DFT results

NaCl-type GaN with 12.5% Zn and 12.5% Si substitution on the cation sublattice (no applied stress, one SQS realization with cell contents Ga₃₆Zn₆Si₆N₄₈) was studied in r2SCAN+rVV10, where its volume per cation site equals 18.41 Å³.

wurtzite ZnO alloyed with Mg at 33.3% of the cation sites (no applied stress, one SQS realization with cell contents Zn₃₂Mg₁₆O₄₈) was studied in r2SCAN+rVV10, where its volume per cation site equals 23.43 Å³, its c/a lattice parameter ratio equals 1.592 and its average internal parameter u equals 0.3831.